1. rhombohedral BiO6RhSr3 [No. 167]: r2SCAN average on-site force constant of Sr 109 N/m, average on-site force constant of Bi 189 N/m, average on-site force constant of Rh 486 N/m, average on-site force constant of O 132 N/m
2. tetragonal AgGaGeSe4 [No. 82]: r2SCAN+rVV10 average on-site force constant of Ag 54 N/m, average on-site force constant of Ga 157 N/m, average on-site force constant of Ge 206 N/m, average on-site force constant of Se 131 N/m
3. Ba2H2Se [P-3m1]: r2SCAN+rVV10 average on-site force constant of Ba 72 N/m, average on-site force constant of H 28 N/m, average on-site force constant of Se 65 N/m
4. orthorhombic As2Ca2Mn [No. 72]: r2SCAN average on-site force constant of Ca 67 N/m, average on-site force constant of Mn 122 N/m, average on-site force constant of As 102 N/m
5. hexagonal HSeY [No. 187]: r2SCAN average on-site force constant of Y 159 N/m, average on-site force constant of H 61 N/m, average on-site force constant of Se 120 N/m
6. tetragonal As2CaFe2 [No. 139]: r2SCAN average on-site force constant of Ca 40 N/m, average on-site force constant of Fe 140 N/m, average on-site force constant of As 136 N/m
7. rhombohedral Al4Ge2NiY [No. 166]: r2SCAN average on-site force constant of Y 104 N/m, average on-site force constant of Ni 186 N/m, average on-site force constant of Al 121 N/m, average on-site force constant of Ge 141 N/m
8. monoclinic Fe2O7P2 [No. 14]: r2SCAN+U average on-site force constant of Fe 155 N/m, average on-site force constant of P 1001 N/m, average on-site force constant of O 360 N/m
9. tetragonal O2V [No. 130]: r2SCAN+U average on-site force constant of V 442 N/m, average on-site force constant of O 233 N/m
10. cubic ordered Hf0.25Zr0.75C [No. 221]: r2SCAN average on-site force constant of Hf 265 N/m, average on-site force constant of Zr 283 N/m, average on-site force constant of C 207 N/m
11. trigonal BaP2Se8Sn [No. 147]: r2SCAN+rVV10 average on-site force constant of Ba 30 N/m, average on-site force constant of Sn 125 N/m, average on-site force constant of P 260 N/m, average on-site force constant of Se 107 N/m
12. monoclinic Mg2O5Te [No. 15]: r2SCAN average on-site force constant of Mg 169 N/m, average on-site force constant of Te 775 N/m, average on-site force constant of O 249 N/m